Computed values

- loss of one I atom from adsorbed CH3CH2I to the Mo(110) surface, leaving C2H5* and I*, at a bromine precoverage of 5.3 atoms per nm², cell cross-section 1.12 nm^2: harmonic transition-state theory on RPBE//rev-vdW-DF2 (remark: the layer rearranges into a higher form than its reference, and a lower one may exist; any barrier to entering the layer is left out) base-10 logarithm of the reaction probability per incident gas molecule at 300 °C, if not blocked by the layer -10.5
- the reaction CH3CH2OH* → CH3CHOH* + H* on Ru(0001) precovered with 1.9 (MeCp) per nm², 1.59 nm² cell: harmonic transition-state theory on RPBE//rev-vdW-DF2 (remark: any barrier to entering the layer is left out) base-10 logarithm of the reaction probability per incident gas molecule at 300 °C, if not blocked by the layer -13.2